DFT results

* compacted SiO2 glass, one H2O molecule: transition-state theory on rev-vdW-DF2 on r2SCAN+rVV10 geometries (remark: not checked against measurements; the glass is a bond-switching model; uncertain by an order of magnitude or more; a real film may be far more permeable; in some cells a lower path may be missing) lg P at 200 °C (permeability P in mol/(m·s·Pa), dilute permeant, median over 5 cells) -26.1, lg P at 400 °C (permeability P in mol/(m·s·Pa), dilute permeant, median over 5 cells) -23.0, lg P at 900 °C (permeability P in mol/(m·s·Pa), dilute permeant, median over 5 cells) -19.8
* OSG (SiCOH) with a Si-CH2-Si to Si-O-Si ratio of 1:3 (Si32C16O48H32 cell), one Ar atom, at one cell's bottleneck, in a ring of 8 Si, 3 C and 5 O atoms, centred 1.76 Å from the nearest atom of the undisturbed glass, closest contact Ar to H 2.32 Å: transition-state theory on r2SCAN+rVV10 (remark: not checked against measurements; the glass is a bond-switching model; uncertain by an order of magnitude or more; a real film may be far more permeable) log₁₀[P/(mol m⁻¹ s⁻¹ Pa⁻¹)] (that cell, dilute gas, 200 °C) -20.2, log₁₀[P/(mol m⁻¹ s⁻¹ Pa⁻¹)] (that cell, dilute gas, 400 °C) -18.4
* amorphous SiCN:H with a hydrogen content of 21 at.% (simulation cell Si46N32C26H28), one H2O molecule: transition-state theory on r2SCAN+rVV10 (remark: not checked against measurements; the glass is a bond-switching model; may hold only below about 10^1 Pa; for the intact gas, which may also react with the glass; may be too low, as a cell with no path isn't counted; uncertain by an order of magnitude or more; a real film may be far more permeable; in some cells a lower path may be missing) lg P at 25 °C (permeability P in mol/(m·s·Pa), dilute permeant, median over 4 cells) -32.9
* Si44N62H26 model of a-SiN:H with 20% hydrogen content, one CH4 molecule: transition-state theory on PBE0-D3(BJ) on r2SCAN+rVV10 geometries (remark: not checked against measurements; the glass is a bond-switching model; uncertain by an order of magnitude or more; a real film may be far more permeable) lg P at 25 °C (permeability P in mol/(m·s·Pa), dilute permeant, median over 5 cells) -76.9, lg P at 200 °C (permeability P in mol/(m·s·Pa), dilute permeant, median over 5 cells) -54.4, lg P at 400 °C (permeability P in mol/(m·s·Pa), dilute permeant, median over 5 cells) -42.9
* amorphous phase of Al2O3, one Kr atom: transition-state theory on r2SCAN+rVV10 (remark: not checked against measurements; a learned potential made the glass; uncertain by an order of magnitude or more; a real film may be far more permeable; in some cells the gas only turns or shifts at the saddle, or one of the path's saddles is unconfirmed, so the barrier may be too low, or a lower path may be missing, or the top is approximate, as no saddle converged) lg P at 25 °C (permeability P in mol/(m·s·Pa), dilute permeant, median over 5 cells) -123.0, lg P at 200 °C (permeability P in mol/(m·s·Pa), dilute permeant, median over 5 cells) -82.8, lg P at 400 °C (permeability P in mol/(m·s·Pa), dilute permeant, median over 5 cells) -62.4
* sp²-bonded a-BN, one NH3 molecule, at one cell's bottleneck, in a ring of 8 B and 8 N atoms, centred 2.24 Å from the nearest atom of the undisturbed glass, closest contact H to N 2.07 Å: transition-state theory on r2SCAN+rVV10 (remark: not checked against measurements; the glass is a bond-switching model; may hold only below about 10^-11 Pa; for the intact gas, which may also react with the glass; a lower path may be missing; uncertain by an order of magnitude or more; a real film may be far more permeable) log₁₀[P/(mol m⁻¹ s⁻¹ Pa⁻¹)] (that cell, dilute gas, 25 °C) -41.5
* amorphous SiCN:H with a hydrogen content of 39 at.% (simulation cell Si36N22C28H54), one N2 molecule, at one cell's bottleneck, centred 2.04 Å from the nearest atom of the undisturbed glass, closest contact N to H 2.09 Å: transition-state theory on r2SCAN+rVV10 (remark: not checked against measurements; the glass is a bond-switching model; the top is approximate, as no saddle converged; uncertain by an order of magnitude or more; a real film may be far more permeable) log₁₀[P/(mol m⁻¹ s⁻¹ Pa⁻¹)] (that cell, dilute gas, 25 °C) -23.4, log₁₀[P/(mol m⁻¹ s⁻¹ Pa⁻¹)] (that cell, dilute gas, 200 °C) -20.3, log₁₀[P/(mol m⁻¹ s⁻¹ Pa⁻¹)] (that cell, dilute gas, 400 °C) -18.7
* amorphous Si40O40N18C10H14 cell representing SiOCN with 11 at.% H, one NO molecule: transition-state theory on rev-vdW-DF2 on r2SCAN+rVV10 geometries (remark: not checked against measurements; the glass is a bond-switching model; the search can miss sites where the gas takes an electron or reacts; uncertain by an order of magnitude or more; a real film may be far more permeable; in some cells the top is approximate, as no saddle converged, or the gas only turns or shifts at the saddle) lg P at 200 °C (permeability P in mol/(m·s·Pa), dilute permeant, median over 5 cells) -21.5, lg P at 400 °C (permeability P in mol/(m·s·Pa), dilute permeant, median over 5 cells) -19.6
* B- and P-doped silica glass with B:P:Si = 3:2:14 (simulated as Si28B6P4O75), one HF molecule: transition-state theory on r2SCAN on r2SCAN+rVV10 geometries (remark: not checked against measurements; the glass is a bond-switching model; for the intact gas, which may also react with the glass; uncertain by an order of magnitude or more; a real film may be far more permeable) lg P at 200 °C (permeability P in mol/(m·s·Pa), dilute permeant, median over 5 cells) -15.7, lg P at 400 °C (permeability P in mol/(m·s·Pa), dilute permeant, median over 5 cells) -15.5, lg P at 900 °C (permeability P in mol/(m·s·Pa), dilute permeant, median over 5 cells) -15.2
* amorphous phase of GeS2, one H2 molecule, at one cell's bottleneck, centred 2.27 Å from the nearest atom of the undisturbed glass, closest contact H to S 2.56 Å: transition-state theory on r2SCAN+rVV10 (remark: not checked against measurements; a learned potential made the glass; the top is approximate, as no saddle converged; uncertain by an order of magnitude or more; a real film may be far more permeable) log₁₀[P/(mol m⁻¹ s⁻¹ Pa⁻¹)] (that cell, dilute gas, 25 °C) -18.9, log₁₀[P/(mol m⁻¹ s⁻¹ Pa⁻¹)] (that cell, dilute gas, 200 °C) -16.6, log₁₀[P/(mol m⁻¹ s⁻¹ Pa⁻¹)] (that cell, dilute gas, 400 °C) -15.3
* a-SiC:H (42 at.% H, Si40C44H60), one HF molecule: transition-state theory on r2SCAN+rVV10 (remark: not checked against measurements; the glass is a bond-switching model; uncertain by an order of magnitude or more; a real film may be far more permeable) lg P at 200 °C (permeability P in mol/(m·s·Pa), dilute permeant, median over 5 cells) -22.5, lg P at 400 °C (permeability P in mol/(m·s·Pa), dilute permeant, median over 5 cells) -20.2
* a-Si:H with 10 at.% H (H12Si108 model), one H2 molecule, at one cell's bottleneck, in a ring of 7 Si atoms, centred 1.97 Å from the nearest atom of the undisturbed glass, closest contact H to Si 1.94 Å: transition-state theory on r2SCAN+rVV10 (remark: not checked against measurements; a learned potential made the glass; for the intact gas, which may also react with the glass; uncertain by an order of magnitude or more; a real film may be far more permeable) log₁₀[P/(mol m⁻¹ s⁻¹ Pa⁻¹)] (that cell, dilute gas, 25 °C) -41.4, log₁₀[P/(mol m⁻¹ s⁻¹ Pa⁻¹)] (that cell, dilute gas, 200 °C) -31.0, log₁₀[P/(mol m⁻¹ s⁻¹ Pa⁻¹)] (that cell, dilute gas, 400 °C) -25.7